Computed values

Q: What does PBE0-D3(BJ) on r2SCAN+rVV10 geometries give for the reaction P=O + H2O → P(OH)-OH of one molecule with one P=O bond in glassy phosphosilicate network of composition Si32P4O74 with 0.125 P atoms per Si (at one 1.45 Å bond picked for a low transition state and for a low product, with the attacked P bonded to 4 O, and the double bond's O to 1 P) (remark: not checked against measurements; the glass is a bond-switching model)?
A: The initial-state energy (molecule next to the bond) referenced to the free gas and the bare glass is -0.24 eV.

Q: What does RPBE//rev-vdW-DF2 give for Ti(N(CH3)2)2Cp adsorbed on Al-terminated γ-TiAl(110) (remark: the same calculation in rev-vdW-DF2 missed its lab check)?
A: The formation energy relative to Ti(s), CH4(g), NH3(g) and H2(g) is 9.35 eV.

Q: What does r2SCAN-D4//ωB97X-D3(BJ) give for the reaction AlCl(NH3)(g) + e⁻ → Al(NH3)⁻(g, weakly bound fragment complex) + Cl(g) (remark: not checked against measurements)?
A: The thermodynamic threshold energy at 0 K is 4.84 eV.

Q: What does r2SCAN+rVV10 give for polar orthorhombic (Pca21) Hf0.5Zr0.5O2 with Be on 3.12% of the cation sites and compensating vacancies on 1.56% of the O sites ((111) film at -2% biaxial strain, one quasi-random Zr16Hf15BeO63 cell, single domain, axis 1 the long one and 3 along the polarization as counted from fluorite)?
A: The clamped-ion e33 is 0.58 C/m², the ion-relaxation contribution to e33 is -2.36 C/m² and the clamped-ion C33 is 449 GPa.

Task: estimate the RPBE//rev-vdW-DF2 result for the reaction SiCl2I2* → SiCl2I* + I* on Si-terminated C49-TiSi2(021) (axes a < c < b) (remark: the reactant is unbound in this method, so this means little).
Answer: E_a from the adsorbed reactant 0.06 eV

Q: What does r2SCAN+rVV10 give for the reaction O-H* + MoCl5 → O-MoCl4* + HCl on TiN(111), with a full layer of O in the places of the next N, and H on one O in three (0.93 nm² cell) (remark: the saddle may be that of another motion)?
A: The H–Cl separation at the saddle point for the bond that forms is 1.29 angstrom, the Mo–O separation at the saddle point for the bond that forms is 3.20 angstrom, the d_TS(O–H) of the bond cleaved in the reaction is 4.20 angstrom, the d_TS(Mo–Cl) of the bond cleaved in the reaction is 2.69 angstrom, the lower bound on ν_imag of the transition state is 115 cm-1 and the ΔE_ZPE of the transition state with respect to the isolated reactants is -0.13 eV.

Q: What does r2SCAN+rVV10 give for Hf0.5Zr0.5O2 in the polar orthorhombic Pca2_1 structure with La replacing 3.12% and Y replacing 3.12% of the cations, charge-balanced by vacancies on 1.56% of the O sites (unstressed, disorder represented by a single Hf15Zr15LaYO63 quasirandom cell)?
A: The average low-frequency dielectric constant at constant strain is 23.3, the low-frequency dielectric constant along [100], the long axis, at constant strain is 20.6, the static dielectric tensor component ε_22 at constant strain is 24.3 and the polar-axis (c) static dielectric constant, strain-clamped is 25.1.

Task: estimate the a collision-limit estimate on CCSD(T)//PBE0-D3(BJ) result for the gas-phase reaction RuI3 → RuI2 + I (remark: not checked against measurements; spin-orbit coupling is treated only roughly; the program warned about an electronic state).
Answer: upper limit of log10 k∞ (k∞ in s⁻¹) at 200 °C -1.1, upper limit of log10 k∞ (k∞ in s⁻¹) at 300 °C 1.8 and upper limit of log10 k∞ (k∞ in s⁻¹) at 400 °C 3.8

Q: What does r2SCAN+rVV10 give for the reaction O-H* + O-ZnMe* → (O)2Zn* + CH4 (later ligand exchange; following O-H* + ZnMe2 → O-ZnMe* + CH4; the grafted Zn is bonded to one O of the surface) on amorphous SiO2 with a surface OH concentration of 4.1 per nm² (surface supercell of 1.45 nm²) (remark: one patch of a glass that a learned potential made)?
A: The ΔE_ZPE of activation is -0.12 eV.

Task: estimate the r2SCAN-D4//ωB97X-D3(BJ) result for gaseous GeCl4 (name: germanium tetrachloride) (remark: this method's mean absolute error is over its lab check's limit).
Answer: vertical ionization energy 11.19 eV

Q: What does PBE0-D3(BJ)/SMD//B3LYP-D4 with no outer waters give for the aqueous conversion of [Cu(C2H4NO2)(H2O)4]⁺ (octahedral, doublet, ligand bound by 1 amine N and 1 carboxyl O) to [Cu(C2H4NO2)(H2O)3]⁺ (square pyramidal, doublet, ligand bound by 1 amine N and 1 carboxyl O) (balanced by liquid water; ligand, in any protonation state: glycinate) (remark: not checked against measurements)?
A: The standard Gibbs free energy change at 25 °C is -4.4 kJ/mol.

Q: What does r²SCAN give for Mg-Ti codoped zincblende GaN with 25% and 25% of the cations replaced, respectively (unstressed, disorder represented by a single Ga24Mg12Ti12N48 quasirandom cell) (remark: not checked against measurements)?
A: The energy relative to the wurtzite phase is 52.6 meV per formula unit.

Q: What does r2SCAN (VASP) give for C substituting for Ga at an extrinsic stacking fault (ESF) on (111) in GaAs (gallium arsenide) (F-43m) (charge state +1) (remark: not checked against measurements; uncertain by about 0.005 eV from the potential step across the fault)?
A: The dopant segregation energy at the site closest to the fault plane, taken from the side of the polar fault with the lower dopant energy, negative values meaning segregation is favored is -0.013 eV and the dopant segregation energy at the most favorable site near the fault, taken from the side of the polar fault with the lower dopant energy, negative values meaning segregation is favored is -0.032 eV.

Task: estimate the r²SCAN result for an O atom (bonded to 2 In, 1 Ga and 1 Zn; 2.66 Å from the defect) at an O vacancy holding one H (charge -1; as H on metal; the missing O was bonded to 1 In, 1 Ga and 2 Zn; nearest metals In at 1.4 Å, In at 2.1 Å, In at 2.1 Å, Zn at 3.0 Å and Ga at 3.4 Å) in amorphous indium gallium zinc oxide with an atomic ratio of In:Ga:Zn = 4:2:3 (remark: such values missed their lab check; a learned potential made the glass; metals trap two of the electrons, and in HSE06 such forms are almost never as stable as charge +1).
Answer: ¹⁷O quadrupolar coupling constant C_Q 2.11 MHz and asymmetry parameter of the nuclear quadrupole interaction 0.85

Task: estimate the PBEsol on rescaled r2SCAN geometries result for a free-standing (110) nanofilm (thickness 0.57 nm) of CuAl2 (copper dialuminide) (I4/mcm) (5-layer slab, Al-terminated on both sides, outermost Al–Al interlayer spacing 1.35 Å before relaxation, ordered H adlayer on the top surface at 4.9 atoms/nm²).
Answer: Fermi-level DOS normalized per conductor atom 0.502 states/(eV atom)

Q: What does PBEsol give for polar orthorhombic (Pca21) ZrO2 with Ga on 6.25% of the cation sites and Nb on 6.25% of the cation sites (zero external stress, one Zr28Ga2Nb2O64 SQS supercell, one domain, index 1 for the long axis and 3 for the polar axis, pointing along P relative to fluorite) (remark: not checked against measurements)?
A: The elastic constant C44 is 74 GPa, the elastic constant C55 is 71 GPa and the elastic constant C66 is 105 GPa.